Computed values

crystal, space group, case, method, result
zinc-blende palladium hydride, -, type: rock salt, the RPA on a second structure type (on r2SCAN's orbitals), relative energy ΔE of the NaCl-type structure (RPA) 13 meV/atom; absolute value of the energy difference with respect to the NaCl-type structure in the random-phase approximation 13 meV/atom
zinc-blende lithium bromide, -, type: rock salt, the RPA on a second structure type (on r2SCAN's orbitals), relative energy ΔE of the NaCl-type structure (RPA) -3 meV/atom; absolute value of the energy difference with respect to the NaCl-type structure in the random-phase approximation 3 meV/atom
magnesium telluride (MgTe), P4/nmm, -, the RPA on a second structure type (on r2SCAN's orbitals), relative energy ΔE of the NaCl-type structure (RPA) -59 meV/atom